Calculated properties

vdW-DF-C09 predicts that orthorhombic ordered Au2Sn0.5Ge0.5Sb [Cmmm, No. 65] has a density of states within about 0.4 eV of the Fermi level of 0.429 states/eV per atom.

DFT-r2SCAN gives orthorhombic Li2Ge4O9 [Pca21, No. 29] an energy of formation of -1.9 eV/atom.